r2SCAN meta-GGA predicts that a freestanding 0.71 nm thick membrane with (111) surface orientation, made of scandium trialuminide (No. 221) (3 layers of atoms, upper face decorated with ordered chlorine adatoms at an areal density of 3.5 nm⁻²) (remark: not checked against measurements) has an adsorption energy per Cl atom (against ½ Cl2, negative if bound, without zero-point energy) of -2.65 eV.
PBEsol on rescaled r2SCAN geometries gives a free-standing 1.1 nm thick (111) film of Rh (Fm-3m) (5 atomic layers, with 8 Cl atoms/nm² adsorbed in an ordered layer on the top face) (remark: not checked against measurements; the adsorbed atoms are so close that they probably repel and overlap) an adsorption energy per Cl atom (against ½ Cl2, negative if bound, without zero-point energy) of -1.40 eV.